| compound | system | theory | remark | core-level Ir 4f7/2 binding energy (from the Fermi level, calibrated to one measured line) [eV] | core-level Ir 4f7/2 binding-energy shift (relative to the substrate's own line) [eV] |
|---|---|---|---|---|---|
| clean Ir(111) | surface Ir atom (bonded to 9 Ir, and to In of the adsorbate; level with the adsorbate-free surface's top heavy atom; one of 3 alike) beside reacted InMe3 (split into CH3In (on Ir) and 2 × CH3 (on Ir)), adsorbate coverage of 0.98 per nm² | RPBE ΔSCF on r²SCAN+rVV10 geometries | its lab check passed, but had no case like this; other products may be lower | 60.31 | -0.50 |